Simulation summary

Calculations on Ba2Ag2Zn4GaPb [C2] (ε_[010] = -2.4%, uniaxial) with PBEsol yield a volume of 22.9 Å³/atom.